Simulation summary

We ran r²SCAN+rVV10 on C4H5N3 in Cmc2_1 and found that its dNN(H–N) is 1.02 Å, its dNN(C–H) is 1.09 Å and its dNN(C–N) is 1.16 Å.
When BiGa2AlO6 in C2/c is calculated with r2SCAN, the dNN(Al–O) is 1.74 Å, the dNN(Ga–O) is 1.81 Å and the dNN(Bi–O) is 2.29 Å.
We ran r2SCAN on Pd3Ga2 in I4/mmm and found that its dNN(Pd–Ga) is 2.54 Å.
When Cm2Tl3Pb3 in Pmmm is calculated with r2SCAN, the minimum Cm–Pb interatomic distance is 3.39 Å, the minimum Cm–Tl interatomic distance is 3.40 Å and the dNN(Tl–Pb) is 3.40 Å.
When SrLaPt2In4 in Amm2 is calculated with r2SCAN, the dNN(Pt–In) is 2.79 Å, the dNN(La–Pt) is 3.08 Å and the dNN(Sr–Pt) is 3.08 Å.
When BaSrZnS3 in Pnma is calculated with r²SCAN+rVV10, the dNN(Zn–S) is 2.32 Å, the dNN(Sr–S) is 2.92 Å and the dNN(Ba–S) is 3.16 Å.
When PrCoSb3 in Pbcm is calculated with r2SCAN, the dNN(Co–Sb) is 2.56 Å, the nearest-neighbour spacing d(Sb–Sb) is 3.02 Å and the dNN(Pr–Sb) is 3.24 Å.
When Cs2YMn3Cl12 in R-3m is calculated with r²SCAN+U+rVV10, the dNN(Mn–Cl) is 2.42 Å, the dNN(Y–Cl) is 2.64 Å and the dNN(Cs–Cl) is 3.82 Å.
When FrCuZrSe3 in Cmcm is calculated with r²SCAN+rVV10, the dNN(Cu–Se) is 2.40 Å, the dNN(Zr–Se) is 2.72 Å and the dNN(Fr–Se) is 3.61 Å.
When Rb5P4 in C2/m is calculated with r²SCAN+rVV10, the nearest-neighbour spacing d(P–P) is 2.18 Å and the dNN(Rb–P) is 3.40 Å.
When Fe3Ni3Si2 in Pmmm is calculated with r2SCAN, the dNN(Ni–Si) is 2.42 Å, the nearest-neighbour spacing d(Fe–Fe) is 2.45 Å and the dNN(Fe–Ni) is 2.46 Å.
When Ce5Al in P6/mmm is calculated with r2SCAN, the nearest-neighbour spacing d(Ce–Ce) is 2.93 Å and the dNN(Ce–Al) is 3.32 Å.
We ran r2SCAN on PdGa12Al6 in R-3 and found that its dNN(Pd–Ga) is 2.57 Å and its dNN(Ga–Al) is 2.63 Å.
When ZnNiPdF6 in P-31c is calculated with r²SCAN+U, the dNN(Ni–F) is 2.00 Å, the dNN(Zn–F) is 2.03 Å and the dNN(Pd–F) is 2.19 Å.
When Sr3AcMn2O8 in Amm2 is calculated with r²SCAN+U, the dNN(Mn–O) is 1.93 Å, the dNN(Ac–O) is 2.48 Å and the dNN(Sr–O) is 2.50 Å.
When ScGa2AlS6 in C2/c is calculated with r2SCAN, the dNN(Ga–S) is 2.25 Å, the dNN(Al–S) is 2.37 Å and the dNN(Sc–S) is 2.51 Å.
We ran r²SCAN+U on AgMnScCl6 in P-31c and found that its dNN(Sc–Cl) is 2.50 Å, its dNN(Mn–Cl) is 2.54 Å and its dNN(Ag–Cl) is 2.77 Å.
When LiEuGaF6 in P-31c is calculated with r2SCAN, the dNN(Ga–F) is 1.89 Å, the dNN(Li–F) is 2.01 Å and the dNN(Eu–F) is 2.45 Å.
When Na3Np2HfS6 in C2/m is calculated with r2SCAN, the dNN(Hf–S) is 2.60 Å, the dNN(Np–S) is 2.80 Å and the dNN(Na–S) is 2.83 Å.
When V3CSe3 in P2_1/m is calculated with r2SCAN, the dNN(V–C) is 1.96 Å and the dNN(V–Se) is 2.44 Å.
We ran r2SCAN on ErPt2Si in Pnma and found that its dNN(Pt–Si) is 2.46 Å and its dNN(Er–Si) is 2.93 Å.
When BaAuPuS3 in Cmcm is calculated with r2SCAN, the dNN(Au–S) is 2.46 Å, the dNN(Pu–S) is 2.82 Å and the dNN(Ba–S) is 3.12 Å.
We ran r2SCAN on MgAg2Au2Ga in Pmc21 and found that its dNN(Au–Ga) is 2.51 Å, its dNN(Ag–Au) is 2.76 Å, its dNN(Mg–Au) is 2.80 Å and its dNN(Ag–Ga) is 2.87 Å.
We ran r2SCAN on Ba2Cu4InGe3 in P-4m2 and found that its dNN(Cu–Ge) is 2.53 Å, its dNN(Cu–In) is 2.65 Å and its dNN(Ba–Cu) is 3.36 Å.